Calculated properties

r2SCAN+rVV10 predicts that a surface Ir atom (bonded to 9 Ir, and to Al of the adsorbate; level with the adsorbate-free surface's top heavy atom) beside the adsorbed product of the step AlHMe2 → AlMe2* + H* on bare (111)-oriented iridium surface (adsorbed at an areal density of 0.98/nm²) (remark: the product may have lower forms) has a shortest Ir–Ir bond length of 2.66 Å, a maximum bond distance r$_{max}$(Ir–Ir) of 2.80 Å and a bond length between surface Ir and adsorbate Al of 2.46 Å.